DFT results

## Hf2O, (001) film, about 8 Å thick, with Ti for the outermost Hf
HSEsol results
density of states within about 0.2 eV of the Fermi level: 0.618 states/eV per atom

## ZrNbCu2Si4 [P4mm], neutral Si-on-Cu antisite, 32-atom cell
r2SCAN results
mean outward shift of the defect site's first shell of neighbours: 0.021 Å
largest shift of a host atom: 0.121 Å

## intermetallic Ca5Au4In [P4/mmm]
PET-OMAD-S (machine-learned potential) results
shear modulus (Hill average): 23.91 GPa
Young's modulus (Hill average): 61.81 GPa
elastic constant C11: 74.59 GPa
elastic constant C12: 35.93 GPa
elastic constant C13: 39.40 GPa
elastic constant C33: 68.09 GPa

## delafossite copper aluminum oxide [R-3m], Be at the Al position, 1/7 substitution
LDA results
remark: doubtful: it includes the strain energy of another functional's geometry
substitution energy: 2.86 eV

## RhIn2 [P-62m]
HSE06 results
density of states within about 0.2 eV of the Fermi level: 0.228 states/eV per atom

## intermetallic La2Pd3AuGa4 [P-4m2], neutral antisite Au on the La sublattice, simulation box of 30 atoms
r2SCAN results
density of states within about 0.4 eV of the Fermi level: 0.545 states/eV per atom

## scandium zirconium nitride Sc2ZrN2 [R-3m]
BEEF-vdW results
remark: doubtful: it includes the strain energy of another functional's geometry
formation energy: -1.46 eV per atom

## WCr4Ga [F-43m], Cd substituting for Ga, 1 in 4
WC results
remark: doubtful: it includes the strain energy of another functional's geometry
substitution energy: 0.94 eV

## lanthanum palladium gallium silicide LaPdGa2Si [Imm2], (010) slab, 12.6 Å thick film
r²SCAN+SOC results
density of states within about 0.2 eV of the Fermi level: 0.382 states/eV per atom

## intermetallic Mo3Ni [Pm-3n], neutral Ni vacancy defect, simulation box of 32 atoms
r2SCAN results
mean outward shift of the defect site's first shell of neighbours: -0.018 Å
largest shift of a host atom: 0.018 Å

## magnesium nickel silicide MgNiSi [P4/nmm], Al at the Ni position, 1/8 substitution
HSEsol results
density of states within about 0.4 eV of the Fermi level: 0.344 states/eV per atom

## cubic indium phosphide [F-43m]
GW (G₀W₀@r²SCAN) results
theoretical widest gap near the Fermi level: 1.135 eV
theoretical gap between filled and empty levels: 1.135 eV
lab value: band gap = 1.35 eV (cubic (-43m))